{"formula": "LaNiRhSi2", "sg": "P4/nmm", "xc": "r2SCAN meta-GGA", "R(450 nm) [%]": 48, "R(550 nm) [%]": 47, "R(633 nm) [%]": 44, "R(650 nm) [%]": 44}
{"formula": "CmPtAs", "sg": "No. 187", "xc": "r2SCAN meta-GGA", "Cm spin moment magnitude (with SOC) [μB]": 6.73, "total spin magnetic moment with spin-orbit coupling [μB per formula unit]": 6.96}
{"formula": "Ag7Zn2InSb2", "sg": "Cmmm", "xc": "r2SCAN meta-GGA", "volume [Å³/atom]": 19.2}
{"formula": "Na2Al2Si3O10·2H2O", "sg": "Fdd2", "xc": "r2SCAN meta-GGA", "Al 3p PDOS per atom integrated over occupied states": 0.7, "centroid of the occupied Al 3p PDOS (E_VBM = 0) [eV]": -3.45, "H 1s PDOS per atom integrated over occupied states": 0.4, "centroid of the occupied H 1s PDOS (E_VBM = 0) [eV]": -6.67, "Si 3p PDOS per atom integrated over occupied states": 0.9, "centroid of the occupied Si 3p PDOS (E_VBM = 0) [eV]": -4.15}